First-principles data

Calculations on the ligand transfer O* + COCl2 → O-COCl* + Cl*, which hands Cl to a top Al atom (originally bonded to 3 O) on pristine α-Al2O3(0001) (1.37 nm² cell) with RPBE//r²SCAN+rVV10 (remark: not checked against measurements) yield an E_ads before reaction (negative = bound) of -0.25 eV, a reaction energy with the separated reactants as the zero of energy of -1.91 eV and an energy of reaction at the most stable site found, referenced to the separated reactants of -1.88 eV.

With ωB97M-V//r²SCAN+rVV10, we obtain for the reaction Si-H* + ZrCl4 → Si-ZrCl3* + HCl (ligand exchange on a hydrogen-ended surface) on Si(100)-(2×1)-H with singly H-terminated dimer atoms (1.18 nm² cell) (remark: not checked against measurements) an E_ads before reaction (negative = bound) of -0.60 eV, a ΔE_rxn from the separated reactants to the separated products of 1.36 eV, an energy of reaction from isolated reactants to adsorbed products, before any product desorbs of 0.94 eV and a desorption energy of the gaseous product of 0.42 eV.

With r²SCAN+rVV10, we obtain for the reaction Si2H6(g) → SiH3* + SiH3* (dissociative adsorption; the two halves go to the two atoms of one dimer) at whichever two nearby dimer atoms give the lowest path (bare Ge and bare Ge) on biaxially strained (−1.5%) clean Ge(001)-(2×1) (2.48 nm² cell) (remark: not checked against measurements) an E_ads before reaction (negative = bound) of -0.53 eV and a reaction energy with the separated reactants as the zero of energy, to the product of -1.96 eV.

Calculations on the etch step (*GeH)(*Si)2Si(OH) + H2O(g) → (*Si)2Si(OH)2 + *GeH2 (H2O breaking the Si-Ge dimer bond) on H-terminated Si0.5Ge0.5(100)-(2×1) with one H per dimer atom (at the Si that starts bonded to O at 1.66, Si at 2.35, Si at 2.36 and Ge at 2.47 Å, whose 2.47 Å bond breaks, 1.22 nm² cell) with HSE06-D3(BJ)//r²SCAN+rVV10 with a ωB97M-V cluster correction (remark: not checked against measurements; one random arrangement of the alloy) yield an adsorption energy E_ads before reaction (negative = exothermic) of -0.40 eV and a product energy minus the sum of the isolated reactant energies of -1.06 eV.

Calculations on the etch step CCl4(g) → CCl3 (near the surface, with no covalent bond to it) + Cl (on 3 Mo) (CCl4 breaking its C-Cl bond) on monolayer MoS2, with one top S in 16 missing (1.40 nm² cell) with RPBE//r²SCAN+rVV10 (remark: not checked against measurements) yield an E_ads before reaction (negative = bound) of 0.27 eV.

Calculations on the etch step (*O)3HfF + HF(g) → (*O)2HfF2···*OH (HF adding across the Hf-O back bond; Hf in place of the reacting Si atom) on SiO2(101) surface in the α-cristobalite phase with a silanol number of 4.9 OH/nm² (single silanols) (1.63 nm² cell) with HSE06-D3(BJ)//r²SCAN+rVV10 (remark: not checked against measurements) yield an adsorption energy E_ads before reaction (negative = exothermic) of -0.74 eV, a product energy minus the sum of the isolated reactant energies of -0.78 eV and an energy of reaction from isolated reactants to product at the most favorable site sampled of -1.23 eV.

With HSE06-D3(BJ)//r²SCAN+rVV10 with a ωB97M-V cluster correction, we obtain for the reaction N-SiH2I* + H → N-SiH2* + HI (ligand's removal by a hydrogen atom; following N-H* + SiH2I2 → N-SiH2I* + HI; the grafted Si is bonded to one NH of the surface) on β-Si3N4(0001) surface with 6.0 NH2/nm² and 6.0 NH/nm² (1.50 nm² cell) (remark: not checked against measurements; no other adsorption site was searched) an adsorption energy E_ads of the reactant (negative = exothermic) of -0.03 eV.

Calculations on the reaction OH* + EtSH → SEt* + H2O (surface group's replacement) on hydroxyl-covered β-Ga2O3(010) surface bearing 5.8 terminal and 5.8 bridging OH groups nm⁻² (1.37 nm² cell) with HSE06-D3(BJ)//r²SCAN+rVV10 (remark: not checked against measurements) yield an E_ads before reaction (negative = bound) of -0.75 eV, a ΔE_rxn from the separated reactants to the separated products of -0.34 eV, a reaction energy from separated reactants to separated products, best site found of -0.44 eV, an energy of reaction from isolated reactants to adsorbed products, before any product desorbs of -0.84 eV and a desorption energy of the gaseous product of 0.50 eV.

Calculations on the ligand transfer F* + Ga(NMe2)3 → NMe2* + GaF(NMe2)2, which hands NMe2 to a top Hf atom (originally bonded to 5 F and 1 O) on a-HfO2 surface, F surface density 6.7 nm⁻² (1.19 nm² cell) with rev-vdW-DF2//r²SCAN+rVV10 (remark: not checked against measurements; one patch of a glass that a learned potential made; the surface is metastable, as it has a lower form) yield an E_ads before reaction (negative = bound) of -2.01 eV, an energy of reaction from the isolated reactants to the adsorbed products, without desorption of -0.74 eV and an E_rxn for the most stable form of the surface found, isolated reactants to isolated products of 0.06 eV.

With RPBE//r²SCAN+rVV10, we obtain for the reaction B(CH3)3(g) → B(CH3)2* + CH3* (dissociative adsorption; B(CH3)2 goes to the C atom and CH3 to the Si atom) at two bonded surface atoms (bare Si and bare C) on otherwise H-covered 4H-SiC(11-20) (1.07 nm² cell) (remark: not checked against measurements) an E_ads before reaction (negative = bound) of 0.24 eV and a reaction energy with the separated reactants as the zero of energy, to the product of -0.59 eV.

Calculations on the reaction Si2H6(g) + H* → SiH3* + SiH4(g) (exchange with a surface group; the molecule's Si atom bonds to the surface group's H atom, and the rest of the molecule stays on the surface) at a surface P atom on H/InP(001)-(2×2) (one H on each dimer, 1.39 nm² cell) with r²SCAN+rVV10 (remark: not checked against measurements) yield an adsorption energy E_ads of the reactant (negative = exothermic) of -0.48 eV, a ΔE_rxn (separated reactants → separated products) of -0.01 eV, an E(adsorbed products before desorption) − E(separated reactants) of -0.08 eV and a desorption energy of the gas-phase product of 0.07 eV.

With RPBE//r²SCAN+rVV10, we obtain for the ligand transfer F* + Si(CH3)4 → CH3* + SiF(CH3)3, which hands CH3 to a top Zr atom (originally bonded to 5 F and 3 O) on fluorinated m-ZrO2(-111), F areal density 18.0 × 10¹⁴ cm⁻² (1.33 nm² cell) (remark: not checked against measurements; the starting site has a lower form; the surface is metastable, as it has a lower form) an E_ads before reaction (negative = bound) of 0.28 eV and an E_rxn for the most stable form of the surface found, isolated reactants to isolated products of 0.85 eV.